Computed values

We ran HSE06 hybrid DFT on RuKO3 (P6_3/mmc) and found that its calculated band-gap energy is 2.14 eV.

When Sr2La2MgO8 (C2/c) is calculated with HSE06 hybrid DFT, the calculated band-gap energy is 4.37 eV.